Calculated properties

When rhombohedral In2PSb (space group R3m) (at 6 GPa) is calculated with r²SCAN+SOC, the mean atomic volume is 27.6 Å³/atom.
When monoclinic BaIn2Te3Se (space group C2) is calculated with r²SCAN+SOC, the calculated E_gap is 1.34 eV.
When trigonal Zr3TiIn2C2 (space group P3m1) is calculated with PBEsol, the lowest ω_opt(Γ) (< 0 if imaginary) is 64.92 1/cm, the basal-plane resistivity due to electron-phonon scattering at 300 K is 10.43 μΩ·cm, the phonon resistivity ρph parallel to c at T = 300 K is 60.34 μΩ·cm and the electron mean free path λ (300 K) is 14.87 nm.
We ran DSH on Sc2InAlN4 (space group Pm) and found that its calculated E_gap is 3.33 eV.
When Hg2WMoN4 (space group P-6m2) is calculated with PBEsol, the ΔEf is 0.04 eV per atom.
When tetragonal MgWRu2 (space group P4/mmm) is calculated with r2SCAN, the mean atomic volume is 14.9 Å³/atom.
When Zr8CoNi3 (space group P422) is calculated with LAK (remark: doubtful: it includes the strain energy of another functional's geometry), the mixing energy relative to Zr2Co and Zr2Ni in the I4/mcm structure is 5.914 meV/atom.
When WRu2Li (space group Fm-3m) is calculated with r2SCAN, the ρ(300 K) is 19.2 μΩ·cm.
When trigonal ZrTa3Al2C2 (space group P3m1) is calculated with r2SCAN, the DOS near EF (about ±0.2 eV) is 0.323 states/eV per atom.
We ran HSE06 on Y3AuAl3Ge2 (space group P-62m) and found that its mean atomic volume is 20.3 Å³/atom.
We ran HSE06 on cubic CaAg2In (space group Fm-3m) (at 6 GPa) and found that its DOS near EF (about ±0.2 eV) is 0.357 states/eV per atom and its ⟨vF⟩ is 9.247 10⁵ m/s.
When CaCd2Sb2 (space group P-3m1) (at 4 GPa) is calculated with PBEsol, the calculated E_gap is 0.24 eV.
We ran PBEsol on LuScAsTe (space group R3m) and found that its bulk modulus B is 79 GPa.
When rhombohedral Ba6MgZnO8 (space group R32) is calculated with PBEsol, the mean atomic volume is 18.2 Å³/atom.
When Ga2Al2Te5Se (space group P1) is calculated with PET-MAD-S 1.6+D3(BJ) (machine-learned potential), the ΔEf is -0.53 eV per atom.
We ran HSE06 on tetragonal ZrAg5 (space group P4/mmm) and found that its calculated E_gap is 0.00 eV.